Computed values

Q: What does optPBE-vdW give for rhombohedral AuGaS2 [R-3m]?
A: The directionally averaged hole effective mass (harmonic mean) is 0.576 m_0.

Q: What does PBEsol give for monoclinic Y2Ni8InSnAl4 [C2/m] (remark: doubtful: the k-mesh, or the interpolation on it, may be too coarse)?
A: The unit cell dimension b is 4.062 angstrom and the length of lattice vector c is 7.064 angstrom.

Q: What does r2SCAN give for orthorhombic MgCd2S3 (001) [Immm] (11.3-Å-thick slab)?
A: The electron affinity is 4.62 eV.

Q: What does PBEsol give for orthorhombic Zr2Fe8SiGe3 [Amm2]?
A: The bulk modulus K is 204 GPa.

Q: What does SCAN give for a neutral Ti vacancy (site 1 of 2) in Ti3WSi8 [C222] (24-atom cell)?
A: The average DOS within approximately ±0.4 eV of the Fermi level is 0.303 states/eV per atom.

Task: estimate the MS-B86bl result for triclinic CsK3H4S2Se2 [P1].
Answer: average electron effective mass 0.44 m_0

Task: estimate the HSE06 result for tetragonal Fe2Ni3Cu (110) [P4/mmm] (5.3-Å-thick slab).
Answer: total magnetic moment per atom 1.51 Bohr magnetons per atom

Q: What does PET-OMat-S (machine-learned potential) give for monoclinic Cs2PuO2Cl4 (001) [C2/m] (5.9-Å-thick slab)?
A: The surface energy σ is 0.04 J m-2.

Q: What does r²SCAN+rVV10 give for tetragonal Ni3Sn (100) [I4/mmm] (7.5-Å-thick slab)?
A: The vacuum work function is 4.74 eV.

Task: estimate the r2SCAN result for orthorhombic LaPS [Pnma].
Answer: lattice constant a 5.740 angstrom, unit cell dimension b 5.632 angstrom and length of lattice vector c 17.35 angstrom

Q: What does HSE06+D3(BJ) give for Sn2Se3 [R-3m]?
A: The calculated bandgap is 0.00 eV.

Task: estimate the HSE06 result for a neutral Zn vacancy (site 3 of 7) in Zn7S4Te3 [R3m] (42-atom cell) (remark: doubtful: the moment doesn't fit the electron count, so bands are partly filled on this k-mesh).
Answer: calculated largest eigenvalue gap in the neighborhood of the Fermi level 1.776 eV, calculated energy of the lowest unoccupied state relative to the highest occupied state 0.000 eV, total spin moment m_s of the cell 1 μB and largest on-site spin moment 0.186 μB

Task: estimate the PBEsol result for monoclinic Rh3NiB2 [C2/m].
Answer: bulk modulus K 251 GPa

Task: estimate the LDA result for trigonal InAl3PAs3 (11-20) [P3m1] (10.1-Å-thick slab).
Answer: ionization potential (IP) 5.35 eV

Task: estimate the MACE-MPA-0+D3(BJ) (machine-learned potential) result for a neutral O vacancy (site 4 of 4) in KH3Cu2S2O10 [C2/m] (36-atom cell, from the pure elements).
Answer: energy of formation 3.00 eV

Task: estimate the PBEsol result for the neutral point defect V_W (site 1 of 2) in orthorhombic TiNbW2N4 [Pmm2] (supercell of 32 atoms).
Answer: average DOS within approximately ±0.4 eV of the Fermi level 0.316 states/eV per atom